Within r2SCAN meta-GGA, YAu2Sn (No. 194) is found to have a nearest neighbours (Au–Au) of 2.83 Å, a nearest neighbours (Au–Sn) of 2.85 Å and a nearest neighbours (Y–Au) of 3.03 Å.
Within r2SCAN+rVV10, Ca6PtSb2 (No. 189) is found to have a mean Bader basin volume (Ca) of 16.4 Å³, a mean Bader basin volume (Pt) of 57.1 Å³ and a mean Bader basin volume (Sb) of 53.7 Å³.
Y2NiRuGa4 (No. 38) was studied in r2SCAN meta-GGA, where its mean interband ε2 from 800 to 2500 nm equals 35.
La2MnNi3Sb4 (No. 115) was studied in r2SCAN meta-GGA, where its electrons per atom (filled shells, La 5d) equals 2.3, its band centre from the Fermi level (filled shells, La 5d) equals -2.94 eV, its electrons per atom (filled shells, La 4f) equals 0.2, its band centre from the Fermi level (filled shells, La 4f) equals -1.77 eV, its electrons per atom (filled shells, Mn 3d) equals 5.6 and its band centre from the Fermi level (filled shells, Mn 3d) equals -3.31 eV.
Fe2ScO2(BO3) (Pbam) was studied in r2SCAN+U, where its formation energy equals -2.53 eV per atom.
CsFeP2O7 (No. 14) was studied in r2SCAN+U, where its hole mass (at 14° from [101]) equals 5.1 m_e and its hole mass (at 19° from [10−1]) equals 25 m_e.
Sc2Mg2AuCd3 (P-4m2) was studied in r2SCAN meta-GGA, where its mean Bader basin volume (Sc) equals 12.4 Å³, its mean Bader basin volume (Mg) equals 6.5 Å³, its mean Bader basin volume (Au) equals 33.5 Å³ and its mean Bader basin volume (Cd) equals 29.8 Å³.
Within r2SCAN+rVV10, CsDy(C2O4)(SO4)·H2O (No. 14) is found to have a bulk modulus of 41 GPa.
Within r2SCAN+rVV10, Ag2CuSnSe3S (Cm) (remark: metallic, and in good metals electrons carry most of the heat) is found to have a bulk over shear modulus of 4.38, a longitudinal sound speed of 3.74 km/s, a transverse sound speed of 1.57 km/s, a mean sound speed of 1.77 km/s, a Debye temperature of 183 K and a minimum lattice thermal conductivity of 0.46 W/(m K).
Within r2SCAN+rVV10, C8H12CuN6O8 (No. 14) is found to have a distance to the next valence band of its spin of 0.00 eV.
Within r2SCAN+U, Ca4Al3CrSiBO14 (No. 1) is found to have a Curie Weiss temperature of -0.92 K.
AgPd2Te3 (No. 164) was studied in r2SCAN meta-GGA, where its plasma frequency equals 1.75 eV, its rms Fermi velocity equals 3.68 ×10⁵ m/s, its resistivity times mean free path equals 73.6 ×10⁻¹⁶ Ω m², its lowest plasma frequency equals 1.14 eV, its highest plasma frequency equals 1.98 eV and its resistivity times mean free path along best axis equals 60.5 ×10⁻¹⁶ Ω m².
Sr2PdPtO6 (No. 148) was studied in r2SCAN meta-GGA, where its mean Bader basin volume (Sr) equals 15.2 Å³, its mean Bader basin volume (Pd) equals 11.3 Å³, its mean Bader basin volume (Pt) equals 12.2 Å³ and its mean Bader basin volume (O) equals 11.7 Å³.
Within r2SCAN meta-GGA, VPd4Al (No. 123) is found to have a shear modulus of 64.4 GPa, a Young's modulus of 171 GPa, a Poisson ratio of 0.33, a density of 9.62 g/cm³, a hydrostatic bulk modulus of 169 GPa and a universal anisotropy index of 0.76.
Within r2SCAN meta-GGA, CuInZrS3 (No. 11) is found to have a field gradient Vzz (Cu) of 1.76 ×10²¹ V/m², a field gradient's asymmetry (Cu) of 0.11, a quadrupole coupling size (Cu) of 9.37 MHz, a highest NQR line (Cu) of 4.70 MHz, a field gradient Vzz (In) of 2.38 ×10²¹ V/m² and a field gradient's asymmetry (In) of 0.63.
Within r2SCAN+rVV10, CaPaTaS6 (No. 163) is found to have a formation energy of -1.62 eV per atom.